DFT results

SmCr4Al8 in I4/mmm by r²SCAN (remark: 4f levels left out) => computed energy gap 0.0 eV
monoclinic Nb₂RhS₆ in C2/m by r2SCAN+rVV10 => Rh 4d projected DOS at the Fermi level (states/eV per Rh atom) 0.56, Nb 4d projected DOS at the Fermi level (states/eV per Nb atom) 0.18, S 3p projected DOS at the Fermi level (states/eV per S atom) 0.15